hexagonal N2PSnZr4 (space group P-6m2), neutral O interstitial defect (O_{i}), 32-site supercell, all Δμ = 0 relative to the elemental phases by MACE-MPA-0 (machine-learned potential) → formation energy -2.48 eV